When an O atom (bonded to 2 In and 2 Zn; to 3 In and 1 Zn without the defect; 1.69 Å from the defect) at an O vacancy (charge +2; the missing O was bonded to 2 In and 2 Zn; nearest metals Zn at 1.6 Å, Zn at 1.9 Å, In at 2.5 Å, In at 2.6 Å and Ga at 3.0 Å) in amorphous InGaZnO₄ cooled from the melt at 270 K/ps is calculated with r²SCAN (remark: not checked against measurements; a learned potential made the glass; includes a lasting rearrangement of the glass; without the cell's charged background, about 0.2 eV higher per unit of positive charge; with the core hole its sign may differ), the initial-state chemical shift of the O 1s binding energy from its mean in the defect-free film is -0.16 eV and the change in the atom's initial-state O 1s binding energy on introducing the defect is -0.03 eV.